First-principles data

* Br6TlV (space group C2/m, no. 12): r2SCAN+rVV10 (remark: doubtful: it includes the strain energy of another functional's geometry) formation energy -1.0 eV per atom
* B2CdGeO6 (space group R-3, no. 148): PBEsol formation energy -2.0 eV per atom
* Ag2S2Se2SiZn (space group C2, no. 5): r2SCAN+SOC formation energy -0.5 eV per atom
* Ba3Y (space group P4/mmm, no. 123): r2SCAN-L (remark: doubtful: it includes the strain energy of another functional's geometry) formation energy 0.2 eV per atom